* tetragonal Zn2SSe (I-42d): PET-OMat-S (machine-learned potential) bulk elastic modulus 62 GPa